First-principles data

Calculations on Al2MgN4Si [Pc] with HSE yield a calculated direct band gap of 5.49 eV. In the lab, CuGaSiTe4 (tetragonal) shows a density of 5.25 g/cm³ (calculated from X-ray cell). Calculations on CuGaSiTe4 [I222] with HSE yield a calculated direct band gap of 1.02 eV, a calculated Eg^SOC of 0.78 eV, a D_calc of 4.99 g/cc and a ΔE vs. competing phases of 103 meV per atom.